| Compound | Symmetry | System | Method | Remark | Result |
|---|---|---|---|---|---|
| triclinic C<sub>8</sub>H<sub>7</sub>BrO<sub>2</sub> | P-1, triclinic | - | PET-OMat-S+D3(BJ) (machine-learned potential) | - | lowest optical phonon frequency at Γ (imaginary shown as negative) 41.41 cm^-1 |
| tetragonal Mn<sub>2</sub>RuGa<sub>3</sub> | P4/mmm, tetragonal | - | r²SCAN | - | E<sub>form</sub> -0.23 eV atom⁻¹ |
| monoclinic C<sub>22</sub>H<sub>12</sub>S<sub>2</sub> | P2<sub>1</sub>, monoclinic | [010], [100] shear strain component = +3% | HSE06+D3(BJ) | doubtful: the cells may differ in a second way, such as a distortion that only some of them made, so their differences needn't come from the stated change | electron effective mass m* 1.42 m0 |
| trigonal Sc<sub>2</sub>CuInO<sub>5</sub> | P3m1, trigonal | - | RPA@r²SCAN | - | E<sub>form</sub> -2.46 eV atom⁻¹ |
| monoclinic NbSn<sub>2</sub>Se<sub>6</sub> | C2/m, monoclinic | under 1.5 GPa pressure | rev-vdW-DF2 | - | density of states within about 0.2 eV of the Fermi energy 0.300 states/eV per atom |
| TaNi3 | Pm-3m | - | WC | - | E<sub>form</sub> -0.22 eV atom⁻¹ |
| tetragonal MgTaAu<sub>6</sub> | P4/mmm, tetragonal | - | SevenNet-0 (machine-learned potential) | - | G<sub>VRH</sub> 18.17 GPa; isotropic Young's modulus in the Voigt–Reuss–Hill (VRH) scheme 52.19 GPa; stiffness matrix element C11 157.4 GPa; stiffness matrix element C12 121.8 GPa; stiffness matrix element C13 124.1 GPa; stiffness matrix element C33 167.5 GPa |
| monoclinic C<sub>8</sub>H<sub>18</sub>N<sub>2</sub>Te<sub>4</sub> | C2/m, monoclinic | (100) in-plane biaxial strain of +1.5% | HSE06+D3(BJ) | - | computed band gap 1.31 eV |
| orthorhombic SrCo<sub>2</sub>Ga<sub>5</sub> | Immm, orthorhombic | - | r²SCAN | - | lowest optical phonon frequency at Γ (imaginary shown as negative) 22.72 cm^-1 |
| CuMoO4 | Cmcm | +2.4% uniaxial strain along [100] | mBJ | - | largest local spin magnetic moment μ<sub>spin</sub> 0.823 Bohr magnetons |
| Au2Mo2O7 | P-1 | - | HSE | - | atomic volume 16.5 Å^3/atom |
| tetragonal CaSnS<sub>2</sub> | P4/mmm, tetragonal | - | r²SCAN | - | G<sub>VRH</sub> 34.07 GPa; isotropic Young's modulus in the Voigt–Reuss–Hill (VRH) scheme 85.99 GPa; structural energy difference relative to the P21/m form -18.31 meV per atom; Poisson's ratio ν<sub>H</sub> in the Hill approximation 0.262; polycrystalline longitudinal sound velocity 5.224 km/s; polycrystalline transverse sound velocity 2.967 km/s |
| tetragonal Tl<sub>2</sub>ZnF<sub>4</sub> | I4/mmm, tetragonal | (001) in-plane biaxial strain of -1% | HSE | - | energy at which optical absorption first reaches 10 per micrometre 4.968 eV; reflectance R at λ = 589 nm 7.875 %; n(589 nm) 1.780; 589 nm extinction coefficient 0.000; n(193 nm) 1.898; 193 nm extinction coefficient 0.990 |
| YTeCl | - | sheet, in the BiTeCl lattice | HSE | doubtful | E<sub>vac</sub> − E<sub>CBM</sub> 3.85 eV |
| tetragonal K<sub>3</sub>Au<sub>2</sub>Br<sub>5</sub> | I4/mmm, tetragonal | - | evGW@r²SCAN | - | computed band gap 1.47 eV |
| rhombohedral HfZr<sub>2</sub>S<sub>3</sub>Se<sub>3</sub> | R3, rhombohedral | - | r²SCAN+D3(BJ) | - | m<sub>h</sub>* (harmonic average over directions) 0.351 m0 |